First-principles data

Calculations on a Mg substitutional on Ga paired with an O substitutional on P (Mg(Ga)–O(P)) in zinc-blende gallium phosphide (F4̄3m) (charge -1, spin 1/2, about Cs symmetry, nucleus: P with 4 Ga at 2.36 to 2.38 Å, 2.38 Å from the atom with the most spin) with HSE06 (remark: the isotropic part lacks core polarization) yield an A_iso(³¹P) of 58.8 MHz and a ³¹P anisotropic hyperfine coupling constant b (A∥ = a + 2b) of 11.0 MHz.
Calculations on Cl on C's site next to P on C's site in 4H-SiC (P63mc) (4H polytype, charge -1, spin 1/2, on the hexagonal site of C and the quasi-cubic site of C, about C1 symmetry, nucleus: P with 4 Si at 2.10 to 2.15 Å, part of the defect, 4.85 Å from the atom with the most spin) with PBEsol on HSE06 geometries (remark: probably depends on the cell's size; the isotropic part lacks core polarization; in a test radical the isotropic part was over 25% off the all-electron value) yield an A_iso(³¹P) of -0.47 MHz and a ³¹P anisotropic hyperfine coupling constant b (A∥ = a + 2b) of 0.09 MHz.
With r2SCAN on HSE06 geometries, we obtain for an Al substitutional on Si paired with a P substitutional on Si (Al(Si)–P(Si)) in zirconium silicate (I4₁/amd) (charge +1, spin 1/2, about Cs symmetry, nucleus: P with 4 O at 1.54 Å, part of the defect, 5.24 Å from the atom with the most spin) (remark: the isotropic part lacks core polarization) an A_iso(³¹P) of -0.34 MHz and a ³¹P anisotropic hyperfine coupling constant b (A∥ = a + 2b) of 0.19 MHz.
With PBEsol on HSE06 geometries, we obtain for In on P's site in zinc-blende InP (F-43m) (charge 0, spin 1, about C3v symmetry, nucleus: P with 4 In at 2.55 to 2.56 Å, 8.37 Å from the atom with the most spin, mean of 6 alike) (remark: the isotropic part lacks core polarization; in a test radical the isotropic part was over 25% off the all-electron value) an A_iso(³¹P) of 8.85 MHz and a ³¹P anisotropic hyperfine coupling constant b (A∥ = a + 2b) of 3.84 MHz.
Calculations on B on Si's site next to P on Si's site in Si2N2O (Cmc21) (charge -1, spin 1/2, about C1 symmetry, nucleus: P with 1 O at 1.65 Å and 3 N at 1.68 to 1.74 Å, part of the defect and with the most spin) with r2SCAN on HSE06 geometries (remark: this charge is never the stable one; the isotropic part lacks core polarization) yield an A_iso(³¹P) of 1622 MHz and a ³¹P anisotropic hyperfine coupling constant b (A∥ = a + 2b) of 123 MHz.